| Compound | System | Method | Remark | Lattice parameter a [Å] | Cell length b [Å] | c lattice parameter [Å] | Cell volume per formula unit [Å^3] | Largest absolute difference between a cell angle and 90° [°] |
|---|---|---|---|---|---|---|---|---|
| (111)-oriented rock-salt MgO/BeO superlattice | repeated bilayers of 4 and 2 cation planes, free of stress, P1 symmetry, pseudocubic axes a, b, c from shortest to longest | r2SCAN+rVV10 | not checked against measurements; the rock-salt cell is partly reconstructed; functionals give different space groups | 3.898 | 4.199 | 4.259 | 17.39 | 3.5 |